DFT results

rev-vdW-DF2 run on Q³ α-cristobalite SiO2(101) surface (4.9 SiOH nm⁻²), band of the bend of OH bonded to Si (4 modes per cell) at the reacting site after the step O-H* + SiMe3Cl → O-SiMe2Cl* + CH4, 1.6 nm² cell (remark: such values missed their lab check in r2SCAN+rVV10; the product may have lower forms) finished: intensity-weighted average harmonic wavenumber = 883 cm⁻¹
r2SCAN+rVV10 run on Si(100)-(2×1), with one H on each dimer atom, band of the scissor of CH2 bonded to C and N (mixed with the antisymmetric deformation of CH3 bonded to C; one mode per cell) at the reacting site after the step Si-H* + Hf(NEtMe)4 → Si-NEtMe* + HfH(NEtMe)3, 1.2 nm² cell (remark: the product may have lower forms) finished: harm. freq. = 1458 cm⁻¹